Compound; Space group; Theory; Remark; Mixing energy relative to Ga5P4As and Ga5N4As in the Cm structure [meV atom⁻¹]
Ga5PN3As; Cm; PBE+D3(BJ); doubtful: it includes the strain energy of another functional's geometry; 73.76